{"formula": "solid Ir(nbd)(C5H5)", "case": "molecular lattice, sp. gr. C2/c, primitive-cell Z = 8, hypothetical packing borrowed from the Co congener, ordered version of a disordered structure", "xc": "rev-vdW-DF2", "average iridium–carbon bond length [Å]": 2.205, "shortest intermolecular d(C···H) [Å]": 2.63, "closest approach of hydrogen atoms in different molecules [Å]": 2.13, "closest approach of carbon atoms in different molecules [Å]": 3.50, "shortest intermolecular d(Ir···C) [Å]": 4.02}
{"formula": "solid Ir(C6H8)(C5H4Me) (C6H8 has SMILES C1=CCCC=C1)", "case": "P21/c phase, molecular solid, 4 formula units in each primitive cell", "xc": "rev-vdW-DF2", "average iridium–carbon bond length [Å]": 2.197, "shortest intermolecular d(C···H) [Å]": 2.74, "closest approach of hydrogen atoms in different molecules [Å]": 2.27, "closest approach of carbon atoms in different molecules [Å]": 3.54, "shortest intermolecular d(Ir···C) [Å]": 4.24}
{"formula": "solid Ir(C6H10)(C5H5) (C6H10 has SMILES C=C(C)C(=C)C)", "case": "molecular crystal, space group P21/c, 4 formula units per primitive cell, hypothetical packing copied from the Co analogue", "xc": "rev-vdW-DF2", "average iridium–carbon bond length [Å]": 2.192, "shortest intermolecular d(C···H) [Å]": 2.73, "closest approach of hydrogen atoms in different molecules [Å]": 2.17, "closest approach of carbon atoms in different molecules [Å]": 3.54, "shortest intermolecular d(Ir···C) [Å]": 4.03}